Calculated properties

crystal & symmetry & system & method & proportion of lattice thermal conductivity due to interband phonon tunnelling at room temperature (Boltzmann transport, HSE06, modified mass for one element) [%] & 4ph share of the total scattering rate of heat-carrying phonons at room temperature (HSE06 phonon BTE, mass substitution on one element) [%] & phonon mean free path at 50% cumulative lattice thermal conductivity at room temperature (BTE, HSE06, one element's mass changed) [nm] & a-axis lattice thermal conductivity at room temperature (BTE, HSE06, atomic mass of one element modified) [W m-1 K-1] & κ$_L$ along b at room temperature (BTE, HSE06, one element's mass modified) [W m-1 K-1] & κ$_{lat}$,c (300 K, BTE, HSE06, mass substitution on one element) [W m-1 K-1] \\
\hline
Ca$_2$VN$_3$ & C2/c & temperature: 300, mass of: Ca, mass: 138.9 & Boltzmann equation in the hybrid HSE06, with Ca's mass set to 138.9 & 16.16 & 7.9 & 18.2 & 2.60 & 2.20 & 2.36 \\
Li2Si2O5 & Ccc2 & temperature: 300, mass of: Si, mass: 72.6 & Boltzmann equation in the hybrid HSE06, with Si's mass set to 72.6 & 6.42 & 12.6 & 73.1 & 7.86 & 6.24 & 10.92 \\
ordered Mg$_{0.8}$Hg$_{0.2}$S & R3m & temperature: 300, mass of: Hg, mass: 24.3 & Boltzmann equation in the hybrid HSE06, with Hg's mass set to 24.3 & 1.84 & 22.5 & 43.7 & 15.67 & 15.67 & 9.35 \\
Mg2InSbO6 & R3 & temperature: 300, mass of: Mg, mass: 118.0 & Boltzmann equation in the hybrid HSE06, with Mg's mass set to 118 & 2.66 & 4.6 & 97.3 & 9.82 & 9.82 & 10.17 \\
Al$_4$GeO$_8$ & C2/m & temperature: 300, mass of: Ge, mass: 47.9 & Boltzmann equation in the hybrid HSE06, with Ge's mass set to 47.9 & 1.82 & 3.3 & 47.1 & 17.55 & 44.12 & 22.12 \\
Y$_2$O$_2$(O$_2$) & C2/m & temperature: 300, mass of: O, mass: 89.0 & Boltzmann equation in the hybrid HSE06, with O's mass set to 89 & 1.81 & 5.3 & 24.2 & 10.17 & 9.41 & 10.21 \\
BeZnSi2P4 & I-42m & temperature: 300, mass of: Zn, mass: 40.0 & Boltzmann equation in the hybrid HSE06, with Zn's mass set to 40 & 0.19 & 5.2 & 509.7 & 66.45 & 66.45 & 56.98 \\
OsAl$_3$ & P4$_2$/mnm & temperature: 300, mass of: Os, mass: 55.8 & Boltzmann equation in the hybrid HSE06, with Os's mass set to 55.8 & 2.71 & 3.8 & 79.4 & 12.11 & 12.11 & 9.98 \\
Ga$_4$GeO$_7$ & Pmn2$_1$ & temperature: 300, mass of: Ge, mass: 118.7 & Boltzmann equation in the hybrid HSE06, with Ge's mass set to 118.7 & 9.50 & 25.4 & 31.6 & 2.70 & 3.84 & 3.87 \\
ordered Mg$_{0.75}$Zn$_{0.25}$O & Pm$\bar{3}$m & temperature: 300, grain: 20, mass of: Zn, mass: 24.3 & Boltzmann equation in the hybrid HSE06, with Zn's mass set to 24.3 & 2.66 & 9.7 & 59.7 & 38.64 & 38.64 & 38.64 \\
Mg$_2$InAsN$_4$ & Pmn2$_1$ & temperature: 300, mass of: As, mass: 209.0 & Boltzmann equation in the hybrid HSE06, with As's mass set to 209 & 0.23 & 2.7 & 316.3 & 58.30 & 34.27 & 50.30 \\
LaAgTe$_2$ & P3m1 & temperature: 300, mass of: La, mass: 175.0 & Boltzmann equation in the hybrid HSE06, with La's mass set to 175 & 5.71 & 17.6 & 38.5 & 1.56 & 1.56 & 0.94 \\
chalcopyrite MgSiAs2 & I-42d & temperature: 300, mass of: Mg, mass: 65.4 & Boltzmann equation in the hybrid HSE06, with Mg's mass set to 65.4 & 1.09 & 8.9 & 185.2 & 13.03 & 13.03 & 11.79 \\
Ba$_3$Ca$_2$Si$_2$N$_6$ & C2/c & temperature: 300, mass of: Ba, mass: 40.1 & Boltzmann equation in the hybrid HSE06, with Ba's mass set to 40.1 & 13.00 & 7.4 & 21.2 & 4.46 & 3.17 & 3.09 \\
chalcopyrite CuAlS2 & I-42d & temperature: 300, mass of: Al, mass: 63.5 & Boltzmann equation in the hybrid HSE06, with Al's mass set to 63.5 & 1.80 & 13.8 & 202.8 & 7.78 & 7.78 & 8.06 \\
Mg$_3$Se$_2$S & P$\bar{3}$m1 & temperature: 300, mass of: S, mass: 79.0 & Boltzmann equation in the hybrid HSE06, with S's mass set to 79 & 4.78 & 12.3 & 19.1 & 5.27 & 5.27 & 6.18 \\
thortveitite-type yttrium disilicate & - & temperature: 300, grain: 20, mass of: Y, mass: 114.8 & Boltzmann equation in the hybrid HSE06, with Y's mass set to 114.8 & 3.00 & 12.4 & 54.2 & 11.09 & 7.01 & 9.24 \\
Zn2NI & Pnma & temperature: 300, mass of: N, mass: 65.0 & Boltzmann equation in the hybrid HSE06, with N's mass set to 65 & 26.63 & 33.1 & 2.6 & 1.19 & 1.42 & 1.02 \\
Sc$_4$In$_2$O$_9$ & P$\bar{3}$c1 & temperature: 300, mass of: In, mass: 45.0 & Boltzmann equation in the hybrid HSE06, with In's mass set to 45 & 7.00 & 4.0 & 54.8 & 13.44 & 13.44 & 13.64 \\
ZnSnAsP & I212121 & temperature: 300, mass of: Zn, mass: 184.0 & Boltzmann equation in the hybrid HSE06, with Zn's mass set to 184 & 0.00 & 10.0 & 387.2 & 13.38 & 14.13 & 13.93 \\
ZnAlSbTe & Pmn2$_1$ & temperature: 300, mass of: Zn, mass: 27.0 & Boltzmann equation in the hybrid HSE06, with Zn's mass set to 27 & 0.31 & 15.5 & 236.0 & 23.22 & 21.80 & 21.28 \\
In2AlN3 & Cmc21 & temperature: 300, mass of: In, mass: 65.4 & Boltzmann equation in the hybrid HSE06, with In's mass set to 65.4 & 0.17 & 3.3 & 432.5 & 58.46 & 66.33 & 66.50 \\
GePN$_3$ & P2$_1$ & temperature: 300, mass of: Ge, mass: 118.7 & Boltzmann equation in the hybrid HSE06, with Ge's mass set to 118.7 & 0.10 & 3.0 & 455.1 & 51.17 & 59.15 & 46.00 \\
ilmenite-type calcium stannate & - & temperature: 300, mass of: Ca, mass: 87.6 & Boltzmann equation in the hybrid HSE06, with Ca's mass set to 87.6 & 2.26 & 3.8 & 90.1 & 11.63 & 11.63 & 8.92 \\
Lu$_2$BeO$_4$ & Pnma & temperature: 300, mass of: Lu, mass: 88.9 & Boltzmann equation in the hybrid HSE06, with Lu's mass set to 88.9 & 19.36 & 14.1 & 8.4 & 2.80 & 3.68 & 2.58 \\
monoclinic aluminum niobate & C2/m & temperature: 300, mass of: Al, mass: 114.8 & Boltzmann equation in the hybrid HSE06, with Al's mass set to 114.8 & 2.63 & 3.3 & 74.9 & 11.84 & 16.07 & 13.39 \\
ZnSn(BO$_3$)$_2$ & R$\bar{3}$ & temperature: 300, mass of: Zn, mass: 40.1 & Boltzmann equation in the hybrid HSE06, with Zn's mass set to 40.1 & 3.08 & 5.8 & 35.3 & 10.56 & 10.56 & 7.13 \\
CaWO4 & I41/a & temperature: 300, mass of: Ca, mass: 87.6 & Boltzmann equation in the hybrid HSE06, with Ca's mass set to 87.6 & 14.04 & 6.0 & 5.5 & 2.37 & 2.37 & 2.33 \\
BaTi(PO$_4$)$_2$ & C2/c & temperature: 300, mass of: Ba, mass: 87.6 & Boltzmann equation in the hybrid HSE06, with Ba's mass set to 87.6 & 25.02 & 18.6 & 2.3 & 1.25 & 2.53 & 1.78 \\
Sn(SeO3)2 & P21/c & temperature: 300, grain: 50, mass of: Sn, mass: 47.9 & Boltzmann equation in the hybrid HSE06, with Sn's mass set to 47.9 & 7.33 & 21.2 & 24.1 & 5.64 & 3.30 & 4.75 \\
byströmite (magnesium antimonate) & - & temperature: 300, mass of: Mg, mass: 121.8 & Boltzmann equation in the hybrid HSE06, with Mg's mass set to 121.8 & 1.00 & 4.0 & 108.9 & 24.42 & 24.42 & 26.47 \\
Be2Si2As3P & C2 & temperature: 300, mass of: P, mass: 74.9 & Boltzmann equation in the hybrid HSE06, with P's mass set to 74.9 & 0.11 & 15.0 & 406.3 & 152.31 & 137.82 & 138.62 \\